Nb<sub>3</sub>Au/AlN(0001) stack | r²SCAN with HSE06 band edges (remark: this method failed its lab check) | electron barrier: 2.48 eV | hole barrier: 3.13 eV
YIn3 on InP(001) | r²SCAN with HSE06 band edges (remark: this method failed its lab check) | electron barrier: -0.02 eV | hole barrier: 1.35 eV
amorphous Zr<sub>0.6</sub>Ta<sub>0.4</sub>O<sub>2.2</sub>/4H-SiC insulator-semiconductor interface | r²SCAN with hybrid band edges (remark: a learned potential made the glass; this method failed a lab check: barrier for electrons) | electron barrier: 0.329 eV
single-layer WSe<sub>2</sub>/Cu(111) interface | r²SCAN+rVV10 with HSE06 band edges (remark: this method failed a lab check: a barrier's change between two contacts, against spectra) | electron barrier: 0.633 eV | hole barrier: 1.116 eV